First-principles data

Compound & Symmetry & Case & Theory & Result \\
\hline
Br2Co & - & sheet, +0.8% uniaxial strain along a shortest lattice vector & PBEsol & net spin moment 1.00 Bohr magnetons per atom \\
AlGaPSb & #25 & - & PBE & incompressibility 60 GPa \\
Mo6Ti & #69 & -1.6% biaxial strain in the (010) plane & LDA & computed bandgap 0.00 eV \\
Ca3Ge8La & #115 & -0.5% biaxial strain in the (100) plane & r2SCAN & unit-cell edge length c 13.78 Å; crystal density 4.933 g/cm^3; mean nearest-neighbor separation 2.664 Å; minimum first-shell coordination distance d_min of Ca 3.149 Å; maximum distance from Ca to its first-shell neighbors 3.429 Å; perpendicular strain ε_⊥ along the (100) normal 0.457 % \\